alpha-alumina, point defect Zn<sub>Al</sub>, charge +1, spin 1, about C3 symmetry, nucleus: O with 4 Al at 1.86 to 1.99 Å, 3.81 Å from the atom with the most spin, mean of 3 alike; HSE06 hybrid DFT; N<sub>p</sub>↑ − N<sub>p</sub>↓ in the atom's PAW sphere 0.018 electrons
alpha-quartz silica in P3<sub>2</sub>21, #154, (F<sub>O</sub>–V<sub>Si</sub>) defect complex, charge 0, spin 1/2, about C1 symmetry, nucleus: O with 1 O at 1.45 Å and 1 Si at 1.69 Å, 2.81 Å from the atom with the most spin; HSE06 hybrid DFT; N<sub>p</sub>↑ − N<sub>p</sub>↓ in the atom's PAW sphere 0.009 electrons
wurtzite zinc oxide, (Li<sub>Zn</sub>–V<sub>Zn</sub>) defect complex, charge -2, spin 1/2, about C1 symmetry, nucleus: O with 4 Zn at 1.97 to 1.99 Å, 3.01 Å from the atom with the most spin; HSE06 hybrid DFT; N<sub>p</sub>↑ − N<sub>p</sub>↓ in the atom's PAW sphere 0.018 electrons
hafnon (hafnium silicate), point defect V<sub>Si</sub>, charge 0, spin 1, about C1 symmetry, nucleus: O with 1 O at 1.21 Å, part of the defect and with the most spin; HSE06 hybrid DFT (remark: a lower, rearranged state exists; the state is in doubt); N<sub>p</sub>↑ − N<sub>p</sub>↓ in the atom's PAW sphere 0.916 electrons
monoclinic zirconia, point defect Fe<sub>Zr</sub>, charge +2, spin 3, about C1 symmetry, nucleus: O with 1 Fe at 1.85 Å and 2 Zr at 2.11 Å, 1.85 Å from the atom with the most spin; HSE06 hybrid DFT; N<sub>p</sub>↑ − N<sub>p</sub>↓ in the atom's PAW sphere -0.013 electrons
β-Ga2O3 in C2/m, Al on Ga's site next to interstitial O, charge +1, spin 1/2, on the Ga site with 6 O at a mean 2.00 Å, about C1 symmetry, nucleus: O with 3 Ga at 1.84 to 1.94 Å, 2.61 Å from the atom with the most spin; HSE06 hybrid DFT; N<sub>p</sub>↑ − N<sub>p</sub>↓ in the atom's PAW sphere 0.017 electrons
monoclinic hafnium oxide, (Al<sub>Hf</sub>–N<sub>O</sub>) defect complex, charge -1, spin 1/2, on the O site with 3 Hf at a mean 2.08 Å, about C1 symmetry, nucleus: O with 4 Hf at 2.12 to 2.27 Å, 3.03 Å from the atom with the most spin; HSE06 hybrid DFT (remark: this charge is never the stable one); N<sub>p</sub>↑ − N<sub>p</sub>↓ in the atom's PAW sphere 0.009 electrons
cassiterite (tin dioxide), point defect Fe<sub>Sn</sub>, charge 0, spin 2, about D2h symmetry, nucleus: O with 2 Sn at 2.03 to 2.04 Å and 1 Fe at 2.06 Å, 2.06 Å from the atom with the most spin, mean of 2 alike; HSE06 hybrid DFT; N<sub>p</sub>↑ − N<sub>p</sub>↓ in the atom's PAW sphere 0.085 electrons